PBEsol predicts that a neutral silicon antisite on the ruthenium site (SiRu) (site 1 of 4) in NiRuSi (space group Pm) (cell size N_atoms = 24) has a mean outward NN displacement Δr around the defect of -0.014 angstrom and a largest displacement of a host atom of 0.347 angstrom.
PBEsol gives a neutral iron vacancy (VFe) (site 2 of 3) in Fe3InO6 (space group R3) (cell size N_atoms = 40) a mean outward NN displacement Δr around the defect of 0.195 angstrom and a largest displacement of a host atom of 0.257 angstrom.
PBEsol gives a neutral cobalt vacancy (VCo) in NiCoSi4 (space group P4/mmm) (biaxially strained by -1% in the (001) plane, cell of 24 atoms) a mean outward NN displacement Δr around the defect of -0.027 angstrom and a largest displacement of a host atom of 0.194 angstrom.
rVV10 predicts that a neutral gallium vacancy (VGa) in AuSb2GaTe5 (space group P3m1) (cell size N_atoms = 36) has a mean outward NN displacement Δr around the defect of 0.004 angstrom and a largest displacement of a host atom of 0.316 angstrom.
r2SCAN gives a neutral lanthanum vacancy (VLa) in AgLaSb2 (space group P4/nmm) (cell size N_atoms = 32) a mean outward NN displacement Δr around the defect of -0.025 angstrom and a largest displacement of a host atom of 0.038 angstrom.
PBEsol gives a neutral tin vacancy (VSn) in A15 SnNb3 (space group Pm-3n) (cell size N_atoms = 32) a mean outward NN displacement Δr around the defect of -0.038 angstrom and a largest displacement of a host atom of 0.038 angstrom.
PBE gives a neutral B-on-As antisite in BAs (space group I-4m2) (under -0.8% of biaxial strain in the (001) plane, 32-atom cell) a mean outward NN displacement Δr around the defect of -0.252 angstrom and a largest displacement of a host atom of 0.252 angstrom.
PBE predicts that a neutral carbon vacancy (VC) (site 6 of 6) in TaSiC2 (space group P3m1) (cell size N_atoms = 36) has a mean outward NN displacement Δr around the defect of 0.018 angstrom and a largest displacement of a host atom of 0.584 angstrom.